WC gives Li₄NCl (space group R-3m) (-1.5% biaxial strain in the (10-10) plane) a theoretical band gap E_g of 1.63 eV.
N12-SX gives orthorhombic IrSi a theoretical band gap E_g of 0.00 eV.
PBEsol+DMFT gives Hg₃Mn₄S₃Te₄ (space group R3m) (on the lattice of Hg3Zn4S3Te4) a theoretical band gap E_g of 0.00 eV.
HSE06 hybrid DFT predicts that MgHg₃SeSTe₂ (space group Cm) has a theoretical band gap E_g of 0.55 eV.